## Ge2Sn (P-3m1)
LDA results
remark: without LO-TO splitting
highest Γ-point phonon frequency: 261 cm^-1